r²SCAN+D3(BJ)-ATM+SOC run on WMo3SSe7 [P3m1] finished: calculated minimum vertical band gap = 0.715 eV
HISS run on AlGe2Sb [I-42d], +1.6% biaxial strain in the (001) plane, other dimensions held finished: calculated minimum vertical band gap = 1.067 eV, ΔE vs. the undeformed cell = 6.004 meV/atom, mean in-plane stress (negative in compression) = 2.227 GPa
B3PW91 run on CsRbLiRhBr₆ [P3m1], +1.5% biaxial strain in the (11-20) plane finished: calculated minimum vertical band gap = 3.350 eV
HSE06 run on InAlBAs₃ [Pmn2₁], on the lattice of InAlBP3 finished: calculated minimum vertical band gap = 0.734 eV
r²SCAN+D3(BJ) run on Zr3S2Se4 [P-3m1], -2% biaxial strain in the (0001) plane finished: calculated minimum vertical band gap = 0.894 eV
HSE06 run on MgZn₃Se₃Te [Amm2], +3% biaxial strain in the (001) plane finished: calculated minimum vertical band gap = 2.152 eV
LDA run on AsSeI [P3m1] finished: calculated minimum vertical band gap = 1.179 eV
HSE06+D3 run on TeF₆ [Im3̄m], at 8 GPa finished: calculated minimum vertical band gap = 7.453 eV
HSE06 run on Sr₂BiNbO₆ [C2/m], on the lattice of Ba2BiNbO6 finished: calculated minimum vertical band gap = 3.303 eV
HISS run on Sn₅S₂Se₂Te [R3m] finished: calculated minimum vertical band gap = 0.481 eV
PBEsol+D3(BJ)-ATM run on Ga₃BN₃P [P3m1] finished: calculated minimum vertical band gap = 0.435 eV
PBEsol run on Ba₂GaTaO₆ [Fm3̄m], on the lattice of Ba2InTaO6 finished: calculated minimum vertical band gap = 3.418 eV